We ran HSE06 ΔSCF on r2SCAN geometries on a P antisite on the In site next to Si incorporated on the In sublattice in zinc-blende indium(III) phosphide (F-43m) (charge +1, atom: P with 3 P at 2.24 to 2.27 Å, part of the defect) (remark: such values missed their lab check, which had only other elements; one k-point can split like atoms by about 0.3 eV) and found that its ΔBE(P 2p) vs. defect-free bulk is 1.90 eV.